Ni3P-type Ta3Ge(2 1 0) surface
functional: r²SCAN
surface energy: 2.47 J/m²

tetragonal ZnBa2N2(1 0 1) surface [I4/mmm]
functional: r²SCAN
surface energy: 0.59 J/m²

monoclinic TcBi23Te24Se24(1 0 0) surface [Cm]
functional: r2SCAN+rVV10
surface energy: 0.35 J/m²

orthorhombic ReTiHf(1 1 0) surface [Imma]
functional: r²SCAN
surface energy: 2.72 J/m²

trigonal BiAu2Pd3(11-20) surface [P-3m1]
functional: r²SCAN
surface energy: 0.91 J/m²

Cu2MgSnTe4 [I-42m], (001) surface
functional: r²SCAN
remark: may be polar
surface energy: 0.74 J/m²

orthorhombic NiMgGeO4(1 0 0) surface [Pnma]
functional: r2SCAN+U
surface energy: 1.22 J/m²

orthorhombic GaZr(1 0 1) surface [Cmcm]
functional: r²SCAN
surface energy: 1.74 J/m²

Ni5Si2 [Cccm], (130) surface, no spin
functional: r²SCAN
surface energy: 1.94 J/m²

monoclinic AgSc3N(1 0 -1) surface [C2/c]
functional: r²SCAN
surface energy: 1.68 J/m²

orthorhombic La2Sr2O5(0 1 0) surface [Cmce]
functional: r²SCAN
surface energy: 0.94 J/m²

tetragonal SnNi3Zn4Mg24O32(0 0 1) surface [I4/mmm]
functional: r²SCAN
surface energy: 2.11 J/m²

hexagonal In2Yb(21-30) surface [P63/mmc]
functional: r2SCAN+rVV10
remark: perhaps lowered by a distortion
surface energy: 1.13 J/m²

cubic PtBaAs(5 0 2) surface
functional: r²SCAN
surface energy: 0.65 J/m²

tetragonal Hg2CuBSe4(1 0 3) surface [I-4]
functional: r2SCAN+rVV10
surface energy: 0.48 J/m²

cubic PtTi6Sb(1 1 1) surface [Pm-3]
functional: r²SCAN
surface energy: 1.89 J/m²

fluorite-type In2Au(3 3 1) surface
functional: r2SCAN+rVV10
surface energy: 0.88 J/m²

pyrochlore Mo2Gd2O7(1 1 0) surface
functional: r²SCAN
surface energy: 1.38 J/m²

Ta3Sb [Pm-3n], (100) surface
functional: r²SCAN
surface energy: 2.36 J/m²

trigonal TiHf5Sr24O36(11-20) surface [P-3]
functional: r²SCAN
surface energy: 0.86 J/m²

monoclinic Mo2SnO8(0 1 1) surface [P2/c]
functional: r²SCAN
surface energy: 0.35 J/m²

tetragonal RuTa4(3 1 0) surface [I4/m]
functional: r2SCAN+rVV10
surface energy: 3.01 J/m²

monoclinic CdCu2GeTe2Se2(1 1 -1) surface [C2]
functional: r²SCAN
remark: may be polar
surface energy: 0.42 J/m²

triclinic WZr15O32(2 -1 0) surface [P1]
functional: r²SCAN
surface energy: 1.27 J/m²

cubic zirconium dodecaboride(3 1 1) surface [Fm-3m]
functional: r2SCAN+rVV10
remark: perhaps lowered by a distortion
surface energy: 3.08 J/m²

tetragonal Al3Co4Fe(1 1 0) surface [P4/mmm]
functional: r²SCAN
surface energy: 2.35 J/m²

orthorhombic CdBa2As2(1 3 0) surface [Cmc21]
functional: r2SCAN+rVV10
surface energy: 0.68 J/m²

orthorhombic W13Ta3(0 1 0) surface [Amm2]
functional: r²SCAN
surface energy: 3.42 J/m²

tetragonal GaZrRh2(2 1 3) surface [I4/mmm]
functional: r²SCAN
surface energy: 2.01 J/m²

Pd5Al2Si [Pbam], (120) surface
functional: r²SCAN
surface energy: 1.57 J/m²

hexagonal In4Pt4Dy(0001) surface [P63/mmc]
functional: r²SCAN
surface energy: 1.01 J/m²

Ir7Pt [Fm-3m], (211) surface
functional: r²SCAN
surface energy: 2.78 J/m²